- o-hafnium oxide (Pca21, #29), substitutional Ti impurity at the Hf site, charge -2, spin 1, about C1 symmetry, nucleus: Hf with 7 O at 2.04 to 2.23 Å, 3.88 Å from the atom with the most spin: r2SCAN on HSE06 geometries (remark: hardly checked against measurements for such a metal; the electron may be partly the host's own; the isotropic part lacks core polarization) ¹⁷⁷Hf isotropic hyperfine parameter a_iso 2.17 MHz, ¹⁷⁷Hf anisotropic hyperfine parameter b (A∥ = a + 2b) 0.12 MHz